First-principles data

AlN, zinc incorporated on the aluminum sublattice complexed with beryllium incorporated on the aluminum sublattice, charge +1, spin 3/2, about Cs symmetry, nucleus: Al with 4 N at 1.87 to 1.90 Å, 1.89 Å from the atom with the most spin, mean of 2 alike | DFT-HSE06 (remark: a lower, rearranged state exists; a state with opposed spins is lower; the ground state is unsure) | quadrupole coupling eQVzz/h of ²⁷Al 4.82 MHz | field-gradient asymmetry η 0.29 | net spin on the atom (in its Voronoi cell) -0.002 electrons | net s spin on the atom (in its PAW sphere) -0.003 electrons | net p spin on the atom (in its PAW sphere) -0.005 electrons | net d spin on the atom (in its PAW sphere) 0.004 electrons
corundum (Al₂O₃), native oxygen interstitial complexed with hafnium incorporated on the aluminum sublattice, charge 0, spin 1/2, about C1 symmetry, nucleus: Al with 7 O at 1.88 to 2.12 Å, 1.98 Å from the atom with the most spin | r2SCAN on HSE06 geometries (remark: this charge is never the stable one; the sign means little, as η is near 1) | quadrupole coupling eQVzz/h of ²⁷Al -2.18 MHz